crystal	space group	case	theory	cubic anharmonic force as a percentage of the harmonic force at classical thermal displacements	four-phonon percentage of the total scattering rate of heat-carrying phonons	percentage of κ_lat carried by phonon coherences
Fe1 Gd3 O6	Cmc2₁	at 600 kelvin	r²SCAN+U	23	10	21
rubidium cobalt trichloride	P6₃/mmc	at 300 kelvin	r²SCAN+U+rVV10	26	20	15
As1 Cd1 Sb1 Sn1	I2₁2₁2₁	at 300 kelvin	r²SCAN+rVV10	20	19	2
zinc thioaluminate	I4̄	at 600 kelvin	DFT (r2SCAN)	24	13	2
rubidium tetrachlorocuprate	Cmce	at 300 kelvin	r²SCAN+rVV10	24	16	19
Ba2 Mn1 S3	Pnma	at 600 kelvin	r²SCAN+rVV10	29	9	14
Hf2 O12 P3 Rb1	R3̄c	at 300 kelvin	DFT (r2SCAN)	13	30	33
Bi1 Se3 Si1	R3̄	at 300 kelvin	r²SCAN+rVV10	17	7	5
β-pentalithium aluminate	-	at 600 kelvin	DFT (r2SCAN)	27	11	23
Al5 P3 Se3	Pmm2	at 600 kelvin	DFT (r2SCAN)	22	21	3
Ge2 O7 V2	C2/c	at 600 kelvin	r²SCAN+U	23	29	26
molybdenum trioxide	Pc	at 600 kelvin	DFT (r2SCAN)	20	18	28